Computed values

Ag₄Cu₃Al (Pmm2), +2% biaxial strain in the (100) plane / CHGNet 0.3.0 (machine-learned potential) / energy relative to the unstrained cell: 4.390 meV/atom / mean in-plane stress, positive in tension: 2.339 GPa
Pb₂SnTiO₆ (P4mm) / MACE-MPA-0 (machine-learned potential) / volume: 13.8 Å³/atom
Mn2PBr (P3m1) / LDA (remark: doubtful) / density of states within about 0.2 eV of the Fermi level: 0.567 states/eV per atom / spin polarisation near the Fermi level: -41.07 %
MoNbN2 (I41/amd) / MACE-MPA-0 (machine-learned potential) / volume: 10.8 Å³/atom
Co₂ZrSi₂ (I4/mmm), -3% biaxial strain in the (110) plane, other dimensions held / PBE / mean distance to the nearest neighbour: 2.323 Å / shortest distance from Co to its first shell of neighbours: 2.202 Å / longest distance from Co to its first shell of neighbours: 2.202 Å
ordered Ta₀.₅Nb₀.₅C (P4/mmm), +1.5% uniaxial strain along [110], other dimensions held / r2SCAN / mean distance to the nearest neighbour: 2.237 Å / shortest distance from C to its first shell of neighbours: 2.237 Å / longest distance from C to its first shell of neighbours: 2.271 Å
NiCr2O4 (Fd-3m), -2.25% uniaxial strain along [001], other dimensions held / PBEsol / net magnetic moment: 0.57 μB/atom; vs lab value: unstrained NiCr2O4 (spinel, Fd-3m): saturation moment per atom 0.0457 μB
SnS, two-dimensional crystal, on the lattice of PbS / PBE / electron affinity: 3.34 eV
Ti₂PtPdSi₂ (Pmn2₁) / r2SCAN / longest distance from Ti to its first shell of neighbours: 3.368 Å
ordered Cd₀.₆Hg₀.₄S (I4̄m2) / LDA (VWN) / calculated smallest direct gap: 0.161 eV
Ga4TeSe3 (P3m1), +1.5% uniaxial strain along [1-100], other dimensions held / PBE+D3(BJ) / calculated smallest direct gap: 0.338 eV
CoAl₃ (P4/mmm) / EAM (force field) (remark: without LO-TO splitting) / highest zone-center phonon frequency: 301 cm-1